Simulation summary

formula  symmetry  functional  work function [eV]
δ-AuSn (11-24) surface  #194  r²SCAN  4.67